DD-RSH-CAM run on GaAs, interstitial tungsten (remark: a lower state may be missing; spin-orbit coupling matters here, and is left out; less sure for a partly filled d or f shell; this method missed its lab check) finished: (+1/+2) double donor level above the valence band = 0.49 eV, (+1/+2) double donor level below the conduction band = 1.08 eV, (0/+1) donor level above the valence band = 0.91 eV, (0/+1) donor level below the conduction band = 0.66 eV
r²SCAN+rVV10 run on free-standing 2H-MoSe2 monolayer with Ge at the Mo site (remark: such values missed their lab check) finished: (0/+1) donor level above the valence band = 0.05 eV, (0/+1) donor level below the conduction band = 1.52 eV, CTL (+1/0) w.r.t. vacuum = -5.53 eV, (−1/0) acceptor level above the valence band = 0.86 eV, (−1/0) acceptor level below the conduction band = 0.71 eV, CTL (0/-1) w.r.t. vacuum = -4.72 eV
HSE06 run on baddeleyite (ZrO2), oxygen vacancy, on the O site with 4 Zr neighbours at a mean 2.21 Å, net spin 1 μB at charge +1 and 0 μB at charge 0, in a metastable form at charge +1 finished: (0/+1) donor level above the valence band = 3.69 eV, (0/+1) donor level below the conduction band = 1.60 eV
dielectric-dependent range-separated hybrid r²SCAN run on free-standing 2H-WSe2 monolayer with Ti at the W site (remark: such values missed their lab check) finished: (−2/−1) double acceptor level above the valence band = 1.91 eV, (−2/−1) double acceptor level below the conduction band = 0.67 eV, CTL (-1/-2) w.r.t. vacuum = -3.86 eV
r²SCAN run on beta-Si3N4 in P63/m, Ge on N's site, on the N site with 3 Si neighbours at a mean 1.73 Å, net spin 0 μB at charge +3 and 1 μB at charge +2, in a metastable form at charge +3 (remark: one charge is never the lowest (negative U); one charge would lose its carrier to a band; this method missed its lab check) finished: (+2/+3) triple donor level above the valence band = -0.48 eV, (+2/+3) triple donor level below the conduction band = 5.47 eV
HSE06 run on monoclinic HfO2 in P21/c, substitutional tin impurity at the hafnium site (remark: the host's gap may be too narrow) finished: (−2/0) transition level above the valence band = 4.53 eV, (−2/0) transition level below the conduction band = 1.16 eV
G₀W₀@r²SCAN + r²SCAN relaxation energies run on 4H-SiC in P63mc, substitutional gadolinium impurity at the carbon site, on the 2a site with 4 Si neighbours at a mean 1.89 Å (remark: a charge may not be stable; an unsure finite-size correction; the host's gap may be too narrow; not converged with the cell's size; not checked against measurements; 4f levels left out) finished: (+4/+5) transition level above the valence band = -0.05 eV
HISS run on diamond cubic Si in Fd-3m, Se on Si's site next to interstitial H, net spin 0 μB at charge +1 and 1 μB at charge 0 (remark: depends on the cell's size; this method missed its lab check) finished: (0/+1) donor level above the valence band = 1.39 eV, (0/+1) donor level below the conduction band = 0.03 eV
r²SCAN+rVV10 run on free-standing 2H-WS2 monolayer with Na at the W site (remark: such values missed their lab check) finished: (−2/−1) double acceptor level above the valence band = 2.10 eV, (−2/−1) double acceptor level below the conduction band = -0.13 eV, CTL (-1/-2) w.r.t. vacuum = -3.85 eV
DD-RSH-CAM + a hydrogenic model with r²SCAN's band mass run on Ta3N5 in Cmcm, Cl on N's site, on the 8f site with 3 Ta neighbours at a mean 2.01 Å finished: (+1/+2) double donor level above the valence band = 2.29 eV, (+1/+2) double donor level below the conduction band = 0.01 eV, (0/+1) donor level above the valence band = 2.30 eV, (0/+1) donor level below the conduction band = 0.00 eV
HSE06 run on N occupying the oxygen site in amorphous 10:1:1 In-Ga-Zn oxide, mean over 3 sites with 3 In around the replaced O (remark: a learned potential made the glass; not checked against measurements, and a related check on crystals missed) finished: (−1/+1) transition level above the valence band = 1.76 eV
r²SCAN with HSE06 band edges run on CuAu-ordered GaAlAs2 in P-4m2, H on As's site, an ordered alloy finished: (0/+2) transition level above the valence band = 0.67 eV, (0/+2) transition level below the conduction band = 1.18 eV, (−2/0) transition level above the valence band = 1.32 eV, (−2/0) transition level below the conduction band = 0.53 eV